First-principles data

1. (101)-oriented α-cristobalite SiO2 with a single-silanol surface concentration of 4.9 × 10¹⁴ cm⁻², surface O atom (bonded to Si, and to Si of the adsorbate; 0.1 Å above the adsorbate-free surface's top heavy atom) beside the adsorbed product of the step O-SiH(NMe2)2* + H → O-Si(NMe2)2* + H2 (earlier: SiH(NMe2)3 binds at O-H and loses NMe2 as HNMe2), adsorbate coverage of 0.61 per nm²: r2SCAN ΔSCF on r2SCAN+rVV10 geometries (remark: its lab check passed, but had no case like this; the product may have lower forms) binding energy E_b of the oxygen 1s level with respect to the vacuum level of the surface without adsorbates (calibrated to one measured line) 537.66 eV, O 1s binding energy shift relative to the substrate peak -0.31 eV, O 1s BE shift from the substrate line (initial-state part only) -0.09 eV, O 1s XPS shift due to final-state effects, measured from the substrate's own peak -0.22 eV
2. (-111)-oriented monoclinic HfO2 after surface hydroxylation (2.3 × 10¹⁴ terminal and 2.3 × 10¹⁴ bridging OH groups/cm²), surface O atom (bonded to 3 Hf, and to Ru of the adsorbate; 1.6 Å below the adsorbate-free surface's top heavy atom) beside the adsorbed product of the step O-H* + Ru(EtCp)(dmpd) → O-Ru(EtCp)* + Hdmpd (dmpd = 2,4-dimethylpentadienyl), adsorbate coverage of 0.76 per nm²: HSE06 ΔSCF on r2SCAN+rVV10 geometries (remark: its lab check passed, but had no case like this; the product may have lower forms) binding energy E_b of the oxygen 1s level with respect to the vacuum level of the surface without adsorbates (calibrated to one measured line) 535.01 eV, O 1s binding energy shift relative to the substrate peak -0.19 eV